DFT results

Calculations on the reaction Sc(MeCp)2* → Sc(cyclo[C(CH2)CHCHCHCH])(MeCp)* + H* on Al/Sc-terminated Al3Sc(111) with rev-vdW-DF2 (remark: this method puts whole depositions too far uphill) yield a reaction energy (each species adsorbed separately) of 0.07 eV. With transition-state theory on optB88-vdW//r²SCAN+rVV10, we obtain for the reaction Ta(NMe2)5 → Ta(NMe2)4* + NMe2* (Ta(NMe2)5 = pentakis(dimethylamido)tantalum) at a full inhibitor layer of butanethiol (bound by BuSH → C4H9S* + ½ H2; 5.7 per nm²), less one molecule per cell, on bare Ru(0001) surface (A = 1.57 nm², P = 10 Pa) (remark: not checked against measurements; from a constrained structure, not a true saddle; with estimated vibrations) a log10 of the rate constant of the reaction from the adsorbed state in s⁻¹ (250 °C) of -50.5. With RPBE on rescaled rev-vdW-DF2 geometries, we obtain for substitutional Ge at the Mo site 4.6 Å below the Si-terminated (10-11) surface of hexagonal MoSi2 (remark: the same calculation in rev-vdW-DF2 missed its lab check on pure metals) a substitution energy (Ge taken from solid Ge, Mo returned to solid Mo) of 4.56 eV. Calculations on an O vacancy–H complex near the amorphous Al2O3/bixbyite In2O3(001) interface (depth into In2O3 (bixbyite) from interface 1: 0.0 Å) with HISS (remark: one site in one model; the passivant doesn't stay bonded at the defect; a nearby site is lower; a lower state of another sort isn't counted; not checked against measurements) yield a binding energy (positive if bound) relative to a free H atom (Fermi level at the VBM of bixbyite In2O3) of 5.47 eV and a binding energy (positive if bound) relative to a free H atom (Fermi level at mid-gap of bixbyite In2O3) of 3.70 eV. With r²SCAN+rVV10, we obtain for Rh_2 cluster adsorbed on Pt(111) (most stable cluster geometry obtained, surface reaction not included) (remark: this method missed its lab check; the program warned about an electronic state) an energy per atom relative to the bulk metal of 1.27 eV and a binding energy per atom against free atoms (positive if bound) of 4.52 eV. Calculations on an O vacancy in amorphous In-Ga-Zn oxide (In:Ga:Zn = 3:1:2) (mean over sites) with HSE06 (relaxed in HSE06) + transition-state theory with r²SCAN prefactors (remark: a learned potential made the glass; not checked against measurements) yield a log10 of the lowest-barrier hop's rate per second (charge +2, the vacancy moves, at 100 °C) of 4.0, a log10 of the lowest-barrier hop's rate per second (charge +2, the vacancy moves, at 250 °C) of 6.5 and a log10 of the lowest-barrier hop's rate per second (charge +2, the vacancy moves, at 400 °C) of 8.0. With HSE06 (partly with r²SCAN force constants) + T-matrix and Boltzmann transport, we obtain for the point defect Nb_{Al} in alpha-Al2O3 (q = -1, S = 3/2, without phonon–carrier scattering, n_def = 1×10²⁰ cm⁻³) (remark: the same calculation in r2SCAN missed its lab check on dopants that give free carriers; the defect's scattering is probably a little low; leaves out scattering by the defect's spin or reorientation) a mean phonon-defect scattering rate from the force-constant change alone (2 THz) of 0.82 ns⁻¹, a mean phonon-defect scattering rate from the force-constant change alone (3 THz) of 4.3 ns⁻¹, a mean phonon-defect scattering rate from the force-constant change alone (4 THz) of 14 ns⁻¹, a mean phonon-defect scattering rate from the force-constant change alone (6 THz) of 82 ns⁻¹, a mean phonon-defect scattering rate from the force-constant change alone (8 THz) of 110 ns⁻¹ and a mean phonon-defect scattering rate from the force-constant change alone (12 THz) of 160 ns⁻¹. With DD-RSH-CAM, we obtain for the point defect W_{i} in diamond cubic Si in Fd-3m (remark: a lower state may be missing; this method missed its lab check) a highest stable charge of 1 e and a lowest stable charge of 0.00 e. Calculations on the gas-phase dissociative electron attachment e⁻ + As(tBu) → As + tBu⁻ with B2GP-PLYP-D3(BJ)//ωB97X-D3(BJ) (remark: not checked against measurements) yield a thermochemical threshold energy at 0 K of 2.19 eV. With HSE06, we obtain for the point defect Re_{Si} in Si2ON2 in Cmc21 a highest stable charge of 2 e. Calculations on HCN(ads) → CH(ads) + N(ads) on the Ir(111) surface with RPBE//rev-vdW-DF2 (remark: not checked against measurements) yield a reaction energy (each species adsorbed separately) of -0.80 eV. Calculations on interstitial O in amorphous In-Ga oxide (In:Ga = 3:1) (at a site where it rests at charge 0 as a peroxide ion, with O bonded to Ga at 2.07 Å, In at 2.25 Å, In at 2.61 Å, and O bonded to In at 2.05 Å, In at 2.19 Å) with HSE06 (remark: a learned potential made the glass; not checked against measurements, and a related check on crystals missed; a single hole may be bound too weakly; one site in one model) yield an effective correlation energy U of -0.34 eV. With ωB97X-D3(BJ), we obtain for the gas-phase ligand exchange Ir(CH2CHCH2)(CO)3 + Si2H6 → IrH(CO)3 + CH2CHCH2SiH2SiH3 a reaction entropy at 298 K and 1 bar of 43.2 J/(mol K) and a zero-point contribution to the reaction enthalpy of -2.2 kJ/mol. With r²SCAN-D4/SMD//B3LYP-D4, we obtain for the aqueous cleavage of the Si-O bond of SiF3-OSi(OH)2F (a cluster model of SiO2) by acid hydrolysis with H3O⁺ (3 further explicit waters, etchant at 1 mol/L, associative path) (remark: this method missed its lab check; the change with temperature is unreliable; probably too high, as the hydronium must stay beside the bond) a log10 of the Eyring rate per bond in s⁻¹ (80 °C, 1 mol/L of etchant) of 1.8 and a log10 of the Eyring rate per bond in s⁻¹ (160 °C, 1 mol/L of etchant) of 1.8. With r²SCAN+rVV10//rev-vdW-DF2, we obtain for the reaction Ta(N(CH3)2)2N* → Ta(N(CH3)2)N* + N(CH3)2* on N-terminated ε-TaN(10-11) (remark: the same calculation in rev-vdW-DF2 missed its lab check) an activation barrier from the adsorbed reactant of 1.14 eV. With r²SCAN ΔSCF, we obtain for a nearest-neighbor Al_{Zr}–v_{O} pair in m-ZrO2 (charge -1, on the O site with 4 Zr at 2.15 to 2.27 Å, atom: O with 1 Al at 1.99 Å and 3 Zr at 2.16 to 2.56 Å, 2.0 Å from the defect) (remark: such values missed their lab check) a core-level O 1s binding-energy shift (relative to the same site in the perfect crystal) of -0.53 eV, a core-level O 1s binding-energy shift (relative to the mean over O's sites in the perfect crystal) of -0.30 eV, an initial-state part of the O 1s shift (relative to the same site in the perfect crystal) of -0.41 eV and a final-state (screening) part of the O 1s shift (relative to the same site in the perfect crystal) of -0.12 eV.